- β-Si3N4(10-10) with 4.5 NH2 and 4.5 NH per nm², after replacing 3.0 NH2 per nm² by F, reaction NH2(surface) + HF(g) → F(surface) + NH3(g), 1.32 nm² cell: rev-vdW-DF2//r2SCAN+rVV10 (remark: not checked against measurements) mean reaction energy (from zero up to this coverage) -1.00 eV, mean reaction energy (from 1.5 per nm² up to this coverage) -0.95 eV
- initially clean α-Al2O3(1-102) surface after adsorption of 4.1 HF molecules per nm², reaction HF(g) → HF(surface, split or whole), 1.22 nm² supercell: r2SCAN+rVV10 (remark: not checked against measurements) mean reaction energy (from zero up to this coverage) -2.31 eV, mean reaction energy (from 1.6 per nm² up to this coverage) -2.31 eV
- Si(111), with one OH on each top Si atom, after replacing 7.8 OH per nm² by F, reaction OH(surface) + 1/2 F2(g) → F(surface) + 1/2 O2(g) + 1/2 H2(g), 1.15 nm² cell: RPBE//r2SCAN+rVV10 (remark: r2SCAN+rVV10 missed its lab check on metals) mean reaction energy (from zero up to this coverage) -0.69 eV
- initially bare Ag(111), after adsorbing 27.8 F per nm², reaction HF(g) → F(surface) + 1/2 H2(g), 0.86 nm² cell: RPBE//r2SCAN+rVV10 (remark: r2SCAN+rVV10 missed its lab check; a rebuilt layer, which a real surface needn't reach) mean reaction energy (from zero up to this coverage) 0.82 eV
- surface formed by adsorbing HCl on bare GaAs(110) at an areal density of 6.7 nm⁻², reaction HCl(g) → HCl(surface, split or whole), 1.35 nm² supercell: RPBE//r2SCAN+rVV10 (remark: r2SCAN+rVV10 missed its lab check on metals; a rebuilt layer, which a real surface needn't reach) mean reaction energy (from zero up to this coverage) -0.53 eV, mean reaction energy (from 4.4 per nm² up to this coverage) 0.03 eV
- Rh(111) slab, initially bare, with S surface coverage of 12.1 atoms per square nanometre, reaction 1/2 S2(g) → S(surface), 0.75 nm² supercell: rev-vdW-DF2//r2SCAN+rVV10 (remark: r2SCAN+rVV10 missed its lab check; a rebuilt layer, which a real surface needn't reach; r2SCAN+rVV10's magnetism here may be an artefact) mean reaction energy (from zero up to this coverage) -2.10 eV, mean reaction energy (from 8.0 per nm² up to this coverage) -1.20 eV
- Ta(110) slab, initially bare, with O surface coverage of 3.3 atoms per square nanometre, reaction 1/2 O2(g) → O(surface), 0.92 nm² supercell: RPBE//r2SCAN+rVV10 (remark: r2SCAN+rVV10 missed its lab check) mean reaction energy (from zero up to this coverage) -4.66 eV, mean reaction energy (from 1.1 per nm² up to this coverage) -4.70 eV
- rearranged model of F-containing a-SiO2 with HF adsorbed at an areal density of 4.1 nm⁻², reaction HF(g) → HF(surface, split or whole), 1.45 nm² supercell: rev-vdW-DF2//r2SCAN+rVV10 (remark: not checked against measurements; a rebuilt layer, which a real surface needn't reach; one patch of a glass that a learned potential made) mean reaction energy (from 2.8 per nm² up to this coverage) -0.75 eV
- fluorinated monoclinic HfO2(001) with a bridging F density of 7.6 nm⁻², after HF adsorption at 5.7 nm⁻², reaction HF(g) → HF(surface, split or whole), 1.05 nm² supercell: HSE06//r2SCAN+rVV10 (remark: not checked against measurements; a rebuilt layer, which a real surface needn't reach; the starting surface has a lower form) mean reaction energy (from zero up to this coverage) -1.26 eV, mean reaction energy (from 3.8 per nm² up to this coverage) -0.89 eV
- GaN(0001) (initially 0.75 ML NH2 + 0.25 ML NH3 filling the Ga top sites) with 2.9 Br atoms per nm² in place of NH2, reaction NH2(surface) + HBr(g) → Br(surface) + NH3(g), 1.05 nm² supercell: RPBE//r2SCAN+rVV10 (remark: not checked against measurements; a rebuilt layer, which a real surface needn't reach; the polar slab has an unscreened field) mean reaction energy (from zero up to this coverage) -1.21 eV, mean reaction energy (from 1.0 per nm² up to this coverage) -1.26 eV
- O adsorbed at 0.8 per nm² on H-terminated Ge(111) (one H on each top Ge), reaction 1/2 O2(g) → O(surface), 1.25 nm² supercell: rev-vdW-DF2//r2SCAN+rVV10 (remark: r2SCAN+rVV10 missed its lab check on metals) mean reaction energy (from zero up to this coverage) -2.49 eV
- Pd(100) slab, initially bare, with Cl surface coverage of 6.6 atoms per square nanometre, reaction 1/2 Cl2(g) → Cl(surface), 1.21 nm² supercell: rev-vdW-DF2//r2SCAN+rVV10 (remark: r2SCAN+rVV10 missed its lab check; its electronic state is in doubt; r2SCAN+rVV10's magnetism here may be an artefact) mean reaction energy (from zero up to this coverage) -1.75 eV, mean reaction energy (from 3.3 per nm² up to this coverage) -1.45 eV
- initially bare ZrN(100), after adsorbing 2.4 I per nm², reaction 1/2 I2(g) → I(surface), 0.84 nm² cell: r2SCAN+rVV10 (remark: not checked against measurements) mean reaction energy (from zero up to this coverage) -2.70 eV, mean reaction energy (from 1.2 per nm² up to this coverage) -2.58 eV
- initially unpassivated HfN(100) with fluorine adsorbed to an areal density of 9.8 atoms/nm², reaction 1/2 F2(g) → F(surface), 0.81 nm² supercell: rev-vdW-DF2//r2SCAN+rVV10 (remark: not checked against measurements; a rebuilt layer, which a real surface needn't reach; r2SCAN+rVV10's magnetism here may be an artefact) mean reaction energy (from zero up to this coverage) -4.88 eV, mean reaction energy (from 7.4 per nm² up to this coverage) -4.68 eV
- W(110) slab, initially bare, with N surface coverage of 1.2 atoms per square nanometre, reaction NH3(g) → N(surface) + 3/2 H2(g), 0.85 nm² supercell: RPBE//r2SCAN+rVV10 (remark: r2SCAN+rVV10 missed its lab check) mean reaction energy (from zero up to this coverage) -0.74 eV
- hydroxylated MgO(111), with 13.1 bridging OH per nm², after replacing 9.8 OH per nm² by Br, reaction OH(surface) + 1/2 Br2(g) → Br(surface) + 1/2 O2(g) + 1/2 H2(g), 0.92 nm² cell: r2SCAN+rVV10 (remark: not checked against measurements; a rebuilt layer, which a real surface needn't reach) mean reaction energy (from zero up to this coverage) 2.35 eV
- rearranged fluorinated (0001) surface of hexagonal La2O3, with F, after uptake of 3.3 HF per nm², reaction HF(g) → HF(surface, split or whole), 1.20 nm² supercell: RPBE//r2SCAN+rVV10 (remark: not checked against measurements; a rebuilt layer, which a real surface needn't reach) mean reaction energy (from zero up to this coverage) -0.88 eV, mean reaction energy (from 1.7 per nm² up to this coverage) -1.14 eV
- initially bare monoclinic WO3(001), after adsorbing 5.5 HF per nm², reaction HF(g) → HF(surface, split or whole), 1.08 nm² cell: RPBE//r2SCAN+rVV10 (remark: not checked against measurements) mean reaction energy (from zero up to this coverage) -0.28 eV, mean reaction energy (from 3.7 per nm² up to this coverage) -0.49 eV
- Nb(110) slab, initially bare, with Br surface coverage of 13.0 atoms per square nanometre, reaction 1/2 Br2(g) → Br(surface), 0.92 nm² supercell: rev-vdW-DF2//r2SCAN+rVV10 (remark: r2SCAN+rVV10 missed its lab check; a rebuilt layer, which a real surface needn't reach) mean reaction energy (from zero up to this coverage) -2.16 eV, mean reaction energy (from 9.8 per nm² up to this coverage) -1.02 eV
- initially unpassivated TiN(100) with sulfur adsorbed to an areal density of 8.4 atoms/nm², reaction H2S(g) → S(surface) + H2(g), 0.71 nm² supercell: RPBE//r2SCAN+rVV10 (remark: not checked against measurements; a rebuilt layer, which a real surface needn't reach; the slab may be too thin) mean reaction energy (from zero up to this coverage) -0.05 eV
- Ir(111), with a quarter layer of O in fcc hollows (2×2), after adsorbing 7.9 F per nm², reaction HF(g) → F(surface) + 1/2 H2(g), 1.02 nm² cell: r2SCAN+rVV10 (remark: this method missed its lab check; a rebuilt layer, which a real surface needn't reach) mean reaction energy (from zero up to this coverage) 0.39 eV
- initially bare Co(0001), after adsorbing 14.3 H per nm², reaction 1/2 H2(g) → H(surface), 0.63 nm² cell: r2SCAN+rVV10 (remark: this method missed its lab check) mean reaction energy (from zero up to this coverage) -0.56 eV, mean reaction energy (from 9.5 per nm² up to this coverage) -0.46 eV
- 4H-SiC(000-1), with one H on each top C atom, after replacing 12.2 H per nm² by F, reaction H(surface) + 1/2 F2(g) → F(surface) + 1/2 H2(g), 0.98 nm² cell: HSE06//r2SCAN+rVV10 (remark: r2SCAN+rVV10 missed its lab check on metals; a rebuilt layer, which a real surface needn't reach; on the hexagonally stacked one of this polytype's two terraces) mean reaction energy (from zero up to this coverage) -2.74 eV
- initially bare rutile GeO2(110), after replacing 0.9 O per nm² by S, reaction O(surface) + 1/2 S2(g) → S(surface) + 1/2 O2(g), 1.07 nm² cell: r2SCAN+rVV10 (remark: not checked against measurements; sensitive to the slab's thickness) mean reaction energy (from zero up to this coverage) 1.65 eV